ordered Mg0.5Hg0.5S0.25Se0.75 in R3m, No. 160 (+1.5% strain applied along the [1-100] axis) was studied in B1WC, where its computed energy gap equals 0.85 eV.
ordered Cd0.8Zn0.2S0.8Te0.2 in Imm2, No. 44 was studied in DFT-HSE06, where its computed energy gap equals 1.39 eV.
Within AM05, Nb2Mo2AgCu3 in P4mm (+1.6% biaxial strain in the (001) plane, other dimensions held) is found to have a DOS near E_F (about ±0.2 eV) of 0.792 states/eV per atom.
Within DFT-r2SCAN, In3Ga2NSb4 in Imm2 is found to have a DOS near E_F (about ±0.2 eV) of 0.135 states/eV per atom.
Within MACE-MPA-0 (machine-learned potential), CrPt6Ga in P4/mmm, No. 123 is found to have a bulk modulus B_0 of 224 GPa.
Within LAK, CsGeF3 in R3c, No. 161 is found to have a m_h* (harmonic average over directions) of 1.240 m_e.
Ba5P4 in Cmce, No. 64 was studied in DFT-r2SCAN, where its computed minimum vertical band gap equals 1.358 eV.
Within r2SCAN+D3(BJ), LuHI2 in P6_3/mmc, No. 194 (-0.8% strain applied along the [11-20] axis) is found to have a cell volume per atom of 25.4 Å³/atom.
Within DFT-r2SCAN, HfPd2In in P4/mmm (-1.5% uniaxial strain along [100]) is found to have a cell volume per atom of 18.0 Å³/atom.
YNi2Ge2 in P4/nmm, No. 129 (constrained to the YPt2Ge2 lattice) was studied in SOGGA11, where its DOS near E_F (about ±0.2 eV) equals 0.703 states/eV per atom.
Within v2-sregTM, RaCrS2 in P4/nmm, No. 129 (ferromagnetic order) is found to have a DOS near E_F (about ±0.4 eV) of 0.210 states/eV per atom, a DOS spin polarization near E_F of 91.86 % and a largest on-site spin moment of 3.585 μB.
MgLaZn2In in F222, No. 22 (ordered, space group F222) was studied in DFT-r2SCAN, where its DOS near E_F (about ±0.4 eV) equals 0.493 states/eV per atom.
Within DFT-PBEsol, Mn3Al in P63/mmc (remark: not the ground state) is found to have a cell volume per atom of 11.5 Å³/atom.
Zn7S2Se2Te3 in R3m, No. 160 was studied in DFT-r2SCAN, where its mass per unit volume equals 5.202 g/cm3, its mean nearest-neighbour distance equals 2.450 Å, its cell length a equals 4.094 Å, its lattice constant c equals 70.08 Å and its Zn-site bond length averaged over the 4 nearest neighbours equals 2.509 Å.
NiIr2Se4 in C2/m, No. 12 (-0.8% strain applied along the [001] axis) was studied in DFT-r2SCAN, where its DOS near E_F (about ±0.2 eV) equals 0.703 states/eV per atom.
Within HSEsol, Y2Zn2In in P4/mbm, No. 127 is found to have a computed energy gap of 0.00 eV.